DFT results

Crystal; System; Functional; Remark; Result
the reaction CH2C(O)CHC(CH2)O* + O* → CH2C(O)CHC(CH)O* + OH* on Rh(111); -; rev-vdW-DF2; not checked against measurements; reaction energy E_rxn, non-interacting separate adsorbates 0.83 eV
splitting of Al(CH3)2* into Al(CH3)* and CH3* on the Al3Ta(110) surface with aluminum as the outermost layer; -; r2SCAN+rVV10//rev-vdW-DF2; this method puts whole depositions too far uphill; reaction energy E_rxn, non-interacting separate adsorbates 0.37 eV
reaction Ru(tmm)(CO)3* + O* → Ru(tmm)(CO)2* + CO2* on Ru(10-11); tmm: trimethylenemethane; rev-vdW-DF2; this method puts whole depositions too far uphill; reaction energy E_rxn, non-interacting separate adsorbates 0.42 eV
CH3N(CH)CH* dissociation into CH3NCH* and CH* on the Al/Rh-terminated RhAl(110) surface; -; r2SCAN+rVV10//rev-vdW-DF2; not checked against measurements; reaction energy E_rxn, non-interacting separate adsorbates -0.33 eV
bare W(110) surface; "reaction [C3H9O3Si]* + HfCl4 → Cl* + [C3H9O3Si]HfCl3* at a full inhibitor layer of trimethoxy(phenyl)silane (bound by SiPh(OMe)3 → SiC9H13O3* + ½ H2; 1.3 per nm²), supercell area of 1.48 nm²"; optB88-vdW//r2SCAN+rVV10; not checked against measurements; reaction energy before product desorption, relative to the separated reactants -1.54 eV
amorphous Ta2O5 with 4.7 OH per 100 Å² of surface; reaction Ru(EtCp)(dmpd) → Ru(EtCp)* + dmpd* (Ru(EtCp)(dmpd) = (2,4-dimethylpentadienyl)(ethylcyclopentadienyl)ruthenium), supercell area of 1.27 nm²; HSE06-D3(BJ)//r2SCAN+rVV10; "not checked against measurements; one patch of a glass that a learned potential made; the slab has a lower form"; reaction energy before product desorption, relative to the separated reactants 1.13 eV
Si0.5Ge0.5(100)-(2×1):H (one H per dimer atom); etch step (*Ge)2(*SiH)GeH + F(g) → (*Ge)2(*SiH)Ge• + HF(g) (F• taking H), in-plane cell area of 1.22 nm²; HSE06-D3(BJ)//r2SCAN+rVV10; "not checked against measurements; one random arrangement of the alloy"; "energy of the separated products relative to the separated reactants -2.79 eV; E(adsorbed products) − E(separated reactants) -2.98 eV; energy required to desorb the volatile reaction product 0.20 eV"
elementary step BBB* → B2* + B* at the Al/Ni-terminated (110) surface of NiAl; -; optB88-vdW//rev-vdW-DF2; "not checked against measurements; the surface itself rearranges"; reaction energy E_rxn, non-interacting separate adsorbates 0.07 eV
amorphous SiO2 with 4.1 OH per 100 Å² of surface; "reaction O-H* + MoCp2H2 → O-MoH(C5H5)2* + H2 (MoCp2H2 = bis(cyclopentadienyl)dihydridomolybdenum) at a full inhibitor layer of bis(dimethylamino)dimethylsilane (bound by SiMe2(NMe2)2 + H* → SiC4H12N* + C2H7N; 2.1 per nm²), supercell area of 1.45 nm²"; HSE06-D3(BJ)//r2SCAN+rVV10; "not checked against measurements; one patch of a glass that a learned potential made; the slab has a lower form"; reaction energy before product desorption, relative to the separated reactants 0.44 eV
silicon (100)-(2×1) surface in which every dimer carries one OH group and one hydrogen atom (OH always on the same side of the row); reaction MoO2Cl2 → MoOCl2(H)* + O* (in which the surface's Si-Si bond parts, with what it took from the surface in brackets), supercell area of 1.18 nm²; HSE06-D3(BJ)//r2SCAN+rVV10; "not checked against measurements; other bonds change too"; reaction energy before product desorption, relative to the separated reactants -2.48 eV
amorphous WO3 with 4.1 OH per nm² (a model of tungsten's native oxide); "reaction [C4H12NSi]H* + MoO2Cl2 → [C4H12NSi]MoO2Cl* + HCl at a full inhibitor layer of bis(dimethylamino)dimethylsilane (bound by SiMe2(NMe2)2 + 2 H* → SiC4H13N* + C2H7N; 2.0 per nm²), 1.46 nm² cell"; ωB97M-V//r2SCAN+rVV10; "not checked against measurements; a product has no bond to the surface, and might desorb; one patch of a glass that a learned potential made; other bonds change too; the reference layer relaxed to a lower form"; "reaction energy before product desorption, relative to the separated reactants -0.47 eV; energy of the separated products relative to the separated reactants -0.10 eV"
the reaction cyclo[CH(SiCl)CHCHCHCH]* → (Cp)* + SiCl* on Si-terminated MnP-type RhSi(011) (axes b < a < c); -; RPBE//rev-vdW-DF2; not checked against measurements; reaction energy E_rxn, non-interacting separate adsorbates -0.03 eV